Simulation summary

1. hydroxylated hexagonal La$_2$O$_3$(0001) (10.0 OH/nm²), surface O atom (bonded to H and 2 La; accepting an H bond from O; 0.2 Å above the adsorbate-free surface's top heavy atom) beside intact adsorbed HCOOH, coverage 0.83 per nm²: PBEsol ΔSCF on r2SCAN+rVV10 geometries (remark: its lab check passed, but had no case like this; one of several forms of this termination; the surface is metastable, as it has a lower form; at best metastable, as a reacted form is lower; a bond of the surface opens; a little less sure, as it converged slowly) core-level O 1s binding energy (from the vacuum level of the adsorbate-free surface, calibrated to one measured line) 534.63 eV
2. bare TiSi$_2$ (001) substrate (C54 phase), O atom (bonded to C; one of 2 alike) of intact adsorbed dicobalt hexacarbonyl tert-butylacetylene, coverage 0.64 per nm²: RPBE ΔSCF on r2SCAN+rVV10 geometries (remark: its lab check passed, but had no case like this; the thin slab distorts; the surface is metastable, as it has a lower form; partly dissociated, with a bond stretched by over 18%; a charge-transfer final state, so the main line may lie higher) core-level O 1s binding energy (from the Fermi level, calibrated to one measured line) 532.73 eV
3. slab of orthorhombic Hf$_{0.5}$Zr$_{0.5}$O$_2$ between the (001) faces of two tungsten electrodes, O atom (bonded to 2 Zr at 2.13 to 2.31 Å and 2 Hf at 2.17 to 2.30 Å; 3.5 Å from the defect's centre; 4.1 Å into the orthorhombic Hf0.5Zr0.5O2 from the electrode's outer plane that the polarization points away from) at interstitial H (1.5 Å into the orthorhombic Hf0.5Zr0.5O2 from the electrode's outer plane that the polarization points away from) in a stack: PBEsol ΔSCF on r2SCAN geometries (remark: atoms' shifts narrowly missed their lab check; one small model of the interface; the oxide's binding energies are probably too high) core-level O 1s binding energy (from the Fermi level, calibrated to one measured line) 531.15 eV
4. hydroxylated (0001) surface of wurtzite ZnO with 5.6 bridging OH groups per nm², surface O atom (bonded to Zn, and to Ga of the adsorbate; accepting an H bond from O; 0.6 Å above the adsorbate-free surface's top heavy atom) beside the adsorbed product of the step O-Ga(NMe2)2* + H2O → O-Ga(NMe2)(OH)* + HNMe2 (earlier: Ga(NMe2)3 monomer binds at O-H and loses NMe2 as HNMe2), coverage 0.92 per nm²: r2SCAN ΔSCF on r2SCAN+rVV10 geometries (remark: its lab check passed, but had no case like this; the slab has an unscreened polarization field; the slab's own field lowers the top's lines by roughly 0.2 eV against the substrate's; the product may have lower forms) core-level O 1s binding energy (from the vacuum level of the adsorbate-free surface, calibrated to one measured line) 532.14 eV, core-level O 1s binding-energy shift (relative to the substrate's own line) -1.14 eV, initial-state part of the O 1s shift (relative to the substrate's own line) -1.45 eV
5. bare monoclinic ZrO2(-111), O atom (bonded to 2 O, and to Zr of the surface) of intact adsorbed O3, coverage 0.75 per nm²: HSE06 ΔSCF on r2SCAN+rVV10 geometries (remark: its lab check passed, but had no case like this; less sure, as electrons probably drifted into a level that the hole pulls down) core-level O 1s binding energy (from the vacuum level of the adsorbate-free surface, calibrated to one measured line) 540.21 eV, core-level O 1s binding-energy shift (relative to the substrate's own line) 5.03 eV
6. Ge(100)-(2×1), with one OH and one H on each dimer, and every OH on the same side of the row, O atom (in CHO; bonded to C, and to Ge of the surface) of reacted CO (turned into CHO2 (with OH from the slab, on Ge)), coverage 0.78 per nm²: r2SCAN ΔSCF on r2SCAN+rVV10 geometries (remark: other products may be lower) core-level O 1s binding energy (from the vacuum level of the adsorbate-free surface, calibrated to one measured line) 537.12 eV
7. hydroxylated α-Al$_2$O$_3$(0001) surface with 15.3 bridging OH groups per nm², surface O atom (bonded to 2 Al, and to B of the adsorbate; 0.1 Å below the adsorbate-free surface's top heavy atom; one of 3 alike) beside the adsorbed product of the step O-H* + (O)2BCl* → (O)3B* + HCl (earlier: BCl3 binds at O-H and loses Cl as HCl, then the grafted group loses Cl as HCl to another O-H), coverage 0.73 per nm²: PBEsol ΔSCF on r2SCAN+rVV10 geometries (remark: its lab check passed, but had no case like this; the product may have lower forms) core-level O 1s binding energy (from the vacuum level of the adsorbate-free surface, calibrated to one measured line) 535.27 eV, core-level O 1s binding-energy shift (relative to the substrate's own line) 0.93 eV
8. bare (010) β-Ga$_2$O$_3$, surface O atom (bonded to 2 Ga, and to Mo of the adsorbate; 0.2 Å above the adsorbate-free surface's top heavy atom) beside reacted MoO2Cl2 (split into ClMoO2 (on Ga and O) and Cl (on Ga)), coverage 0.73 per nm²: HSE06 ΔSCF on r2SCAN+rVV10 geometries (remark: its lab check passed, but had no case like this; the surface is metastable, as it has a lower form; other products may be lower) core-level O 1s binding energy (from the vacuum level of the adsorbate-free surface, calibrated to one measured line) 537.31 eV, core-level O 1s binding-energy shift (relative to the substrate's own line) 1.02 eV
9. a-HfO$_2$ with OH coverage of 6.7 nm⁻², surface O atom (bonded to 3 Hf, and to S of the adsorbate; 2.5 Å below the adsorbate-free surface's top heavy atom) beside intact adsorbed SO2, coverage 0.84 per nm²: r2SCAN ΔSCF on r2SCAN+rVV10 geometries (remark: its lab check passed, but had no case like this; one small patch, and a learned potential made the glass) core-level O 1s binding energy (from the vacuum level of the adsorbate-free surface, calibrated to one measured line) 535.82 eV, core-level O 1s binding-energy shift (relative to the substrate's own line) 1.47 eV, initial-state part of the O 1s shift (relative to the substrate's own line) 1.27 eV, final-state (screening) part of the O 1s shift (relative to the substrate's own line) 0.20 eV
10. (101) face of alpha-cristobalite SiO$_2$ carrying 4.9 hydroxyls per square nanometre as single silanols, surface O atom (bonded to Si, and to V of the adsorbate; 0.3 Å below the adsorbate-free surface's top heavy atom) beside the adsorbed product of the step O-VO(OiPr)2* + H2O → O-V(OH)2(OiPr)2* (earlier: VO(OiPr)3 binds at O-H and loses OiPr as iPrOH), coverage 0.61 per nm²: PBEsol ΔSCF on r2SCAN+rVV10 geometries (remark: its lab check passed, but had no case like this; the product may have lower forms) core-level O 1s binding energy (from the vacuum level of the adsorbate-free surface, calibrated to one measured line) 536.95 eV, core-level O 1s binding-energy shift (relative to the substrate's own line) -1.00 eV
11. hydroxylated anatase TiO$_2$ (001) facet with 4.7 singly coordinated OH groups per nm², surface O atom (bonded to Ti, and to Ti of the adsorbate; accepting an H bond from O; 0.1 Å above the adsorbate-free surface's top heavy atom) beside the adsorbed product of the step O-H* + Ti(NEtMe)4 → O-Ti(NEtMe)3* + HNEtMe, coverage 0.78 per nm²: HSE06 ΔSCF on r2SCAN+rVV10 geometries (remark: its lab check passed, but had no case like this; the real surface's full reconstruction is left out; the product may have lower forms) core-level O 1s binding energy (from the vacuum level of the adsorbate-free surface, calibrated to one measured line) 535.62 eV, core-level O 1s binding-energy shift (relative to the substrate's own line) -0.13 eV
12. amorphous HfO2 between Ti3AlC(001) electrodes, O atom (bonded to 2 Hf at 1.91 to 1.99 Å with an angle of 122°; 2.2 Å from the defect's centre; 2.3 Å into the amorphous HfO2 from the electrode's outer plane) at a Ti vacancy (in the electrode's outer plane) in a stack: r2SCAN ΔSCF (remark: atoms' shifts narrowly missed their lab check; one small model of the interface; the stack's own moments are left out; the oxide's binding energies are probably too high) core-level O 1s binding energy (from the Fermi level, calibrated to one measured line) 530.84 eV
13. pristine Ta(110), O atom (bonded to C, and to 3 Ta of the surface; one of 4 alike) of intact adsorbed Mo(CO)6, coverage 0.81 per nm²: r2SCAN ΔSCF on r2SCAN+rVV10 geometries (remark: its lab check passed, but had no case like this) core-level O 1s binding energy (from the Fermi level, calibrated to one measured line) 532.19 eV
14. bare diamond(100), with symmetric dimers (2×1), O atom (in OH; bonded to H, and to C of the surface) of reacted H2O (split into OH (on C) and H (on C)), coverage 0.99 per nm²: HSE06 ΔSCF on r2SCAN+rVV10 geometries (remark: other products may be lower) core-level O 1s binding energy (from the vacuum level of the adsorbate-free surface, calibrated to one measured line) 538.11 eV
15. a-Ta$_2$O$_5$ with OH coverage of 4.7 nm⁻², surface O atom (bonded to Ta, and to Ta of the adsorbate; 1.0 Å below the adsorbate-free surface's top heavy atom) beside the adsorbed product of the step O-H* + TaCl5 → O-TaCl4* + HCl, coverage 0.79 per nm²: HSE06 ΔSCF on r2SCAN+rVV10 geometries (remark: its lab check passed, but had no case like this; one small patch, and a learned potential made the glass; the surface is metastable, as it has a lower form; the product may have lower forms) core-level O 1s binding energy (from the vacuum level of the adsorbate-free surface, calibrated to one measured line) 535.98 eV, core-level O 1s binding-energy shift (relative to the substrate's own line) 0.67 eV
16. hydroxylated rutile SnO$_2$(110) slab, 4.7 terminal OH and 4.7 μ-OH per nm², O atom (in C2H6GaO; bonded to H and Ga; accepting an H bond from O, donating an H bond to O) of the adsorbed product of the step O-GaEt2* + H2O → O-GaEt(OH)* + C2H6 (earlier: GaEt3 binds at O-H and loses Et as C2H6), coverage 0.78 per nm²: HSE06 ΔSCF on r2SCAN+rVV10 geometries (remark: its lab check passed, but had no case like this; the product may have lower forms) core-level O 1s binding energy (from the vacuum level of the adsorbate-free surface, calibrated to one measured line) 536.49 eV, core-level O 1s binding-energy shift (relative to the substrate's own line) 0.46 eV
17. Ru(0001) with one hcp-bound O atom per four top-layer Ru atoms (2×2 periodicity), surface O atom (bonded to 3 Ru, and to Si of the adsorbate; 0.1 Å above the adsorbate-free surface's top heavy atom) beside intact adsorbed SiI4, coverage 0.99 per nm²: RPBE ΔSCF on r2SCAN+rVV10 geometries (remark: its lab check passed, but had no case like this; at best metastable, as a reacted form is lower) core-level O 1s binding energy (from the Fermi level, calibrated to one measured line) 531.36 eV
18. GaN(0001) surface with 3/4 of the topmost Ga atoms terminated by OH and the remaining 1/4 by H$_2$O, surface O atom (bonded to 2 H and Ga; donating 2 H bonds to O; level with the adsorbate-free surface's top heavy atom; one of 2 alike) beside reacted MoF6 (turned into F6MoO (with O from the slab, on Ga)), coverage 0.95 per nm²: HSE06 ΔSCF on r2SCAN+rVV10 geometries (remark: its lab check passed, but had no case like this; the slab has an unscreened polarization field; the surface is metastable, as it has a lower form; the slab's own field lowers the top's lines by roughly 0.2 eV against the substrate's; other products may be lower) core-level O 1s binding energy (from the vacuum level of the adsorbate-free surface, calibrated to one measured line) 537.86 eV
19. pristine Al(111), O atom (bonded to 3 Al of the surface) of reacted NO (split into N (on Al) and O (on Al)), coverage 0.91 per nm²: PBEsol ΔSCF on r2SCAN+rVV10 geometries (remark: its lab check passed, but had no case like this; other products may be lower) core-level O 1s binding energy (from the Fermi level, calibrated to one measured line) 531.09 eV
20. bare Pt(111), O atom (bonded to C; O-C 1.17 Å; one of 3 alike) of intact adsorbed Mo(CO)6, coverage 0.94 per nm²: RPBE ΔSCF on r2SCAN+rVV10 geometries (remark: its lab check passed, but had no case like this; at best metastable, as a reacted form is lower) core-level O 1s binding energy (from the Fermi level, calibrated to one measured line) 531.28 eV
21. bare (10$\bar{1}$0) β-Si$_3$N$_4$, O atom (bonded to H and C, and to Si of the surface) of intact adsorbed EtOH, coverage 0.76 per nm²: r2SCAN ΔSCF on r2SCAN+rVV10 geometries (remark: its lab check passed, but had no case like this; a bond of the surface opens) core-level O 1s binding energy (from the vacuum level of the adsorbate-free surface, calibrated to one measured line) 541.76 eV
22. pristine Cu(111), O atom (in C5O5W; bonded to C; one of 5 alike) of the adsorbed product of the step W(CO)6 → W(CO)5* + CO*, coverage 1.14 per nm²: PBEsol ΔSCF on r2SCAN+rVV10 geometries (remark: its lab check passed, but had no case like this; the product may have lower forms) core-level O 1s binding energy (from the Fermi level, calibrated to one measured line) 532.30 eV
23. p(2×2)-O/Ir(111) (0.25 ML, fcc hollow), O atom (bonded to S) of intact adsorbed SOCl2, coverage 0.98 per nm²: PBEsol ΔSCF on r2SCAN+rVV10 geometries (remark: at best metastable, as a reacted form is lower) core-level O 1s binding energy (from the Fermi level, calibrated to one measured line) 530.84 eV
24. Pt/a-Al$_2$O$_3$/Pt junction with (111)-oriented electrodes, O atom (bonded to 4 Al at 1.82 to 2.16 Å; 2.8 Å into the amorphous Al2O3 from the electrode's outer plane) in a stack: LAK ΔSCF on r2SCAN geometries (remark: atoms' shifts narrowly missed their lab check; one small model of the interface; the oxide's binding energies are probably too high) core-level O 1s binding energy (from the Fermi level, calibrated to one measured line) 530.40 eV